Computed values

optB88-vdW run on Ge3Si5 (I-42m), Sn substituting for Ge (site 1 of 2), 1 in 24 (remark: doubtful: it includes the strain energy of another functional's geometry) finished: substitutional energy = 0.43 eV
hybrid DFT (HSE06) run on tetragonal YRhPO (P4/nmm, #129) (remark: doubtful: it includes the strain energy of another functional's geometry) finished: ΔHf = -2.26 eV atom⁻¹
MACE-MPA-0 (machine-learned potential) run on hexagonal Cu5In (P-62m, #189) finished: ΔHf = 0.01 eV atom⁻¹
DFT (PBEsol) run on SrTiO3 (R-3), (10-11) surface, 13.3 Å film finished: surface energy σ = 0.76 J m-2
DFT (r2SCAN) run on PdZn7 (Fm-3m), neutral Pd-on-Zn antisite (next to 2 Pd and 10 Zn), 32-atom cell finished: near-Fermi-level density of states (DOS, window half-width ≈ 0.4 eV) = 0.218 states/eV per atom
DFT (PBEsol) run on trigonal TaSn2 (P3_212, #153), substitutional arsenic on the tin site, site fraction 1/18 finished: near-Fermi-level density of states (DOS, window half-width ≈ 0.4 eV) = 0.425 states/eV per atom
DFT (r2SCAN) run on rhombohedral Co2Ag2Cu (R3m, #160), neutral vacant cobalt site (next to 6 Ag and 6 Co), 35-site supercell finished: mean radial shift ⟨Δr⟩ of the defect's first neighbours (negative if inward) = -0.005 Å, max. displacement of host atoms = 0.125 Å
PBEsol+DMFT run on FeIr2Ni (I-4m2), (100) surface, 5.5 Å film finished: largest paramagnetic-state d-shell local moment at long times = 2.635 μ_B, largest unscreened (instantaneous) d-shell local moment = 2.834 μ_B
DFT (r2SCAN) run on (001)-oriented monoclinic Y3Te2S2 surface (C2/m, #12), thickness t = 21.5 Å finished: E_vac − EF = 4.11 eV
PBEsol+DMFT run on cubic Fe2CoSn (F-43m, #216) finished: largest paramagnetic-state d-shell local moment at long times = 2.562 μ_B, largest unscreened (instantaneous) d-shell local moment = 2.758 μ_B
DFT (r2SCAN) run on (100)-oriented orthorhombic NbNi4 surface (Imma, #74), thickness t = 7.6 Å finished: computed band gap = 0.00 eV
BLYP run on (11-20)-oriented rhombohedral KRhF6 surface (R-3m, #166), thickness t = 3.8 Å finished: computed band gap = 0.00 eV